Calculated properties

Within r2SCAN meta-GGA, monoclinic NbCuZn₁₁ (space group C2/m) is found to have a shortest Cu–Zn bond length of 2.47 Å, a closest Zn–Zn contact distance of 2.48 Å and a shortest Nb–Zn bond length of 2.94 Å. orthorhombic Sc₂Zr₅In (space group Amm2) was studied in r2SCAN meta-GGA, where its shortest Sc–In bond length equals 3.14 Å, its closest Zr–Zr contact distance equals 3.14 Å, its shortest Zr–In bond length equals 3.16 Å and its shortest Sc–Zr bond length equals 3.18 Å. Within r2SCAN meta-GGA, orthorhombic MnAl₂ (space group Cmmm) is found to have a shortest Mn–Al bond length of 2.64 Å and a closest Al–Al contact distance of 2.65 Å. Within r2SCAN meta-GGA, orthorhombic Nb₃V₅ (space group Cmmm) is found to have a closest V–V contact distance of 2.49 Å and a closest Nb–Nb contact distance of 2.73 Å.